interstitial N at the coincidence interface of tetragonal WSi2(110) with Ta-terminated WC-type TaN(0001), one solute atom per 0.71 nm², matched at 4:9 surface cells, rotated by 0.2°, TaN strained by 3.1% and 2.3%
functional: PBEsol
remark: not checked against measurements; an idealized interface, with no sites tried inside the TaN
segregation energy at the most stable site, relative to an interstitial site in bulk WSi₂ (negative = favourable): -4.20 eV